DFT results

ωB97M-V//ωB97X-D3(BJ) gives gaseous Rh(CO)2 (name: dicarbonylrhodium) (remark: not checked against measurements; spin-contaminated) a VIE of 8.00 eV.
rev-vdW-DF2//r2SCAN+rVV10 gives the reaction O-[C4H12NSi]* + Hf(NMe2)4 → O-Hf(NMe2)3* + [C4H12NSi]NMe2* (Hf(NMe2)4 = tetrakis(dimethylamido)hafnium) at a full inhibitor layer of bis(dimethylamino)dimethylsilane (bound by SiMe2(NMe2)2 + H* → SiC4H12N* + C2H7N; 2.3 per nm²) on hydroxylated m-ZrO2(-111) with 4.5 bridging OH/nm² (A = 1.33 nm² per cell) (remark: not checked against measurements; from a constrained structure, not a true saddle; the reference layer relaxed to a lower form) a TS energy relative to separated reactants of 3.59 eV and an activation barrier from the adsorbed state of 4.07 eV.